Computed values

r2SCAN+D3(BJ) predicts that In replacing S (site 3 of 3) in monoclinic HfS3 (P21/m) (1 of 24 replaced) (remark: doubtful) has a total spin moment m_s of the cell of 0.333 μB and a highest spin moment of any atom of 0.059 μB. DFT-PBEsol gives N replacing O (next to 1 Zr) in rhombohedral SrLa2ZrO6 (R3) (with 16.7% nitrogen) a total spin moment m_s of the cell of 1 μB and a highest spin moment of any atom of 0.645 μB. r2SCAN+rVV10 predicts that a neutral Ga vacancy (next to 3 As and 1 P) in rhombohedral Ga3Al4P6As (R3m) (56 atoms per supercell) (remark: doubtful: the moment doesn't fit the electron count, so bands are partly filled on this k-mesh) has a total spin moment m_s of the cell of 1.194 μB and a highest spin moment of any atom of 0.368 μB. DFT (r2SCAN) gives Cr substituting for Mo in CaMo2O4 (Imma) (1 in 8) a total spin moment m_s of the cell of 0.000 μB and a highest spin moment of any atom of 2.530 μB.